DFT results

intermetallic PdTlPb2 (space group P4/mmm, no. 123) by r2SCAN => D_calc 11.67 g/cm3, energy relative to competing phases 21 meV per atom, atomisation energy per atom 3.10 eV/atom, density of states at the Fermi energy 0.56 per eV per atom
Li2V(PO4)F2 (space group P1) by r²SCAN+U => D_calc 3.39 g/cm3, energy relative to competing phases 35 meV per atom
potassium manganese iron fluoride KMnFeF7 (space group Imma, no. 74) by r²SCAN+U => D_calc 3.16 g/cm3, energy relative to competing phases 13 meV per atom
intermetallic Ti2Nb3Re2Cu (space group P4/mmm, no. 123) by r2SCAN => D_calc 10.57 g/cm3, atomisation energy per atom 6.20 eV/atom, density of states at the Fermi energy 0.73 per eV per atom
PBr2Cl (space group P-1) by r²SCAN+D4 => D_calc 2.92 g/cm3
potassium aluminum phosphide K3AlP2 (space group Ibam, no. 72) by r2SCAN => D_calc 1.98 g/cm3, energy relative to competing phases -32 meV per atom, atomisation energy per atom 2.79 eV/atom
lithium cobalt tungsten oxide Li2CoW2O8 (space group P-1, no. 2) by PBE => D_calc 6.79 g/cm3, energy relative to competing phases 34 meV per atom, atomisation energy per atom 5.84 eV/atom
fergusonite YNbO4 (space group C2/c) by PBEsol => D_calc 5.63 g/cm3 [experimental value: density = 5.57 g/cm³ (β-fergusonite, calculated from cell)]
intermetallic Hf6NiAl2 (space group P-62m, no. 189) by r2SCAN => D_calc 11.21 g/cm3, energy relative to competing phases -25 meV per atom, atomisation energy per atom 5.92 eV/atom, density of states at the Fermi energy 0.80 per eV per atom
sodium beryllium tin sulfide Na2BeSnS4 (space group I-4, no. 82) by r2SCAN => D_calc 2.79 g/cm3, atomisation energy per atom 3.67 eV/atom
potassium sodium silver fluoride KNaAg3F5 (space group R3m, no. 160) by r²SCAN+U => D_calc 5.40 g/cm3
cesium manganese cobalt phosphide CsMn3CoP3 (space group Pmm2, no. 25) by r2SCAN => D_calc 4.70 g/cm3, energy relative to competing phases 111 meV per atom, atomisation energy per atom 3.71 eV/atom, density of states at the Fermi energy 0.36 per eV per atom